At the SevenNet-l3i5+D3(BJ) (machine-learned potential) level, ScAgO2 [#160] shows a mean atomic volume of 13.2 A^3/atom.
At the GGA-PBEsol level, MnFe [#129] (+1.5% biaxial strain in the (001) plane, other dimensions held) shows a N(E) within ~0.2 eV of EF of 1.348 states/eV per atom, an average vF of 1.875 10⁵ m/s, a spin polarisation in the vicinity of the Fermi level of 50.32 %, a highest spin magnetic moment among all atomic sites of 2.246 Bohr magnetons, a strain energy per atom of 7.594 meV per atom and an average of the two in-plane principal stresses (tension taken as positive) of 7.376 GPa.